{"formula": "bare Mo(110) vs. a-SiO2 (4.1 OH/nm²)", "case": "initial uptake of MoO2Cl2 after the inhibitor 2,2,6,6-tetramethyl-3,5-heptanedione (enol) (100 Pa; a layer with a one-molecule gap in each cell wherever it stays), precursor pressure of 10 Pa", "xc": "transition-state theory on optB88-vdW//r²SCAN+rVV10 (no better than guessing on published processes)", "remark": "r2SCAN+rVV10 missed its lab check on sticking probabilities; first steps on ideal surfaces, not a film's selectivity; one patch of a glass that a learned potential made; the slab has a lower form; this approach missed its lab check on selectivity; uptake on Mo(110) may be too high; uptake on SiO2 may be too low", "log10 of the ratio of the uptake rate on Mo(110) to that on SiO2 at 250 °C": 0.9, "log10 of the ratio of the uptake rate on Mo(110) to that on SiO2 at 400 °C": 1.7, "log10 of the ratio of the uptake rate on Mo(110) to that on SiO2 at 550 °C": 2.2}